DFT results

Within r2SCAN+rVV10, Al-doped m-Hf0.25Zr0.75O2 (P21/c), 6.25 cat% Al, with 1.56% compensating O vacancies (stress-free, one quasi-random Zr23Hf7Al2O63 cell) is found to have a mean Al charge state from Bader partitioning, positive for electron loss of 2.59 e, a mean Zr charge state from Bader partitioning, positive for electron loss of 2.68 e, a mean Hf charge state from Bader partitioning, positive for electron loss of 2.72 e and a mean O charge state from Bader partitioning, positive for electron loss of -1.36 e. the dissociation of adsorbed CH3CH2I into adsorbed CH2CH2I and H on F-precovered Rh(111) (9.9 F atoms per nm²) (1.01 nm² cell) was studied in r2SCAN+rVV10//rev-vdW-DF2 (remark: the same calculation in rev-vdW-DF2 missed its lab check on clean surfaces' barriers; the barrier may be too high, as the path starts above the reactants' lowest state; the slab's lower magnetic state isn't used), where its activation barrier relative to the adsorbed reactant equals 1.00 eV, its reverse barrier height, Eb,rev, from products at infinite separation on the surface equals 0.37 eV and its ΔETS relative to the clean surface (gas-phase reference for both) equals 0.47 eV. Within DFT-LDA, a parallel bilayer of CdI2-type ZnBr2 on GaSe sliding from AbbA BcA to AbbA CaB stacking (sites lettered from the bottom, anions in capitals, strained to a common lattice) (remark: not checked against measurements) is found to have a lattice parameter a of 3.686 Å, a change in the potential step ΔV = V(vacuum above) − V(vacuum below) of 37.6 mV, a switchable P_2D (half the absolute change in vertical dipole per area) of 0.166 pC/m, a sliding barrier out of AbbA BcA stacking of 13.03 meV per unit cell, a sliding barrier per area (out of AbbA BcA stacking) of 1.107 meV/Å² and an energy barrier for sliding out of AbbA CaB stacking of 10.01 meV per unit cell. Within DFT (r2SCAN), an O atom (bonded to 4 Zn; 3.00 Å from the defect) at interstitial H (charge +1; as a hydroxyl; nearest metals Zn at 2.3 Å, Zn at 2.4 Å, Zn at 2.6 Å, Zn at 2.7 Å and Zn at 2.8 Å) in amorphous InZnO_x (In/Zn = 1/5) (remark: not checked against measurements; a learned potential made the glass; includes a lasting rearrangement of the glass; without the cell's charged background, about 0.2 eV higher per unit of positive charge; with the core hole its sign may differ) is found to have an initial-state ΔBE(O 1s) vs. the O mean in the defect-free film of -0.06 eV and an initial-state oxygen 1s core-electron binding energy minus that of the same atom without the defect of 0.03 eV. Within hybrid DFT (HSE06), copper on the zinc site paired with sulfur on the oxygen site (Cu_{Zn}–S_{O}) in zinc oxide (ZnO) (charge +1, spin 1, about Cs symmetry, nucleus: O with 1 Cu at 1.90 Å and 3 Zn at 2.02 to 2.03 Å, 1.9 Å from the atom with the most spin) is found to have a ¹⁷O isotropic hyperfine coupling constant of -26.7 MHz, a ¹⁷O anisotropic hfi parameter (A∥ − a)/2 of -19.1 MHz, a ¹⁷O quadrupole coupling constant of -4.56 MHz, a quadrupole asymmetry parameter of 0.12, a spin density integrated over the atom's Voronoi cell of 0.245 electrons and a s-orbital spin population in the atom's PAW sphere of 0.008 electrons. In substituting for S in free-standing monolayer 1T-SnS2 was studied in rev-vdW-DF2 (remark: a further charge may be stable), where its stable defect charge q (EF = midgap) equals 1 e. an isolated Sb adatom on W(100) was studied in r2SCAN+rVV10 (remark: not checked against measurements; the program warned about an electronic state; the slab's magnetism may be an artefact), where its adsorption energy referenced to the isolated gas-phase atom (negative if bound) equals -5.637 eV. Within PBEsol on HSE06 geometries, silicon on the lanthanum site paired with strontium on the lanthanum site (Si_{La}–Sr_{La}) in A-type La2O3 (charge +1, spin 1/2, about C1 symmetry, nucleus: La with 7 O at 2.34 to 2.77 Å, 2.77 Å from the atom with the most spin) (remark: a lower, rearranged state exists) is found to have a spin density integrated over the atom's Voronoi cell of -0.005 electrons.